Calculated properties

[HSE12s] Y2ZrPd9 (P4/mmm, tetragonal), neutral hydrogen interstitial, cell size N_atoms = 24: density of states within about 0.4 eV of the Fermi level = 0.158 states/eV per atom
[SOGGA] Y2ScN3 (11-20) surface (P-3m1, trigonal), t_film = 6.7 Å: electron affinity = 2.0 eV